Q: What does PBEsol give for Ge at the C position (Ge_C) in AlC2HfTa2 [No. 194] (1 in 16)?
A: The energy of substitution is 4.25 eV.